Computed values

rev-vdW-DF2//r2SCAN+rVV10 predicts that the reaction Hf* + 4 F* + 4 Hacac(g) → Hf vacancy + Hf(acac)4(g) + 4 HF(g) at a top Hf atom (originally bonded to 6 F) on HfF$_4$(100) (1.52 nm² supercell) (remark: r2SCAN+rVV10 missed its lab check on which materials etch) has an overall reaction energy per removed atom of 3.04 eV.
HSE06-D3(BJ)//r2SCAN+rVV10 predicts that the reaction Al* + 3 F* + H(Me2amd)(g) → Al vacancy + AlF2(Me2amd)(g) + HF(g) (Me2amd = N,N'-dimethylacetamidinate) at a top Al atom (originally bonded to 3 O and 3 F) on fluorinated alpha-Al$_2$O$_3$(0001), 15.3 F/nm² (1.37 nm² supercell) (remark: r2SCAN+rVV10 missed its lab check on which materials etch) has an overall reaction energy per removed atom of 4.12 eV.
HSE06-D3(BJ)//r2SCAN+rVV10 gives the reaction Al* + 3 F* + SiBr4(g) → AlF2Br(g) + SiFBr3(g) at the added Al atom (originally bonded to 5 F) on α-AlF$_3$(01$\bar{1}$2) + 1 AlF$_3$ (1.92 nm² supercell) (remark: r2SCAN+rVV10 missed its lab check on which materials etch) an overall reaction energy per removed atom of 2.93 eV.
RPBE//r2SCAN+rVV10 gives the etch reaction HfF4(s) + CH4(g) → HfF3(CH3)(g) + HF(g) of HfF$_4$(s) (space group C2/c) (remark: only r2SCAN+rVV10 has a lab check's verdict) an overall reaction energy per removed atom of 2.68 eV.
RPBE//r2SCAN+rVV10 gives the reaction Hf* + 4 F* + HCl(g) → Hf vacancy + HfF3Cl(g) + HF(g) at a top Hf atom (originally bonded to 5 F and 1 O) on amorphous HfO$_2$ film surface carrying 6.7 fluorine atoms per nm² (1.19 nm² supercell) (remark: r2SCAN+rVV10 missed its lab check on which materials etch; one patch of a glass that a learned potential made; the surface is metastable, as it has a lower form) an overall reaction energy per removed atom of 1.73 eV.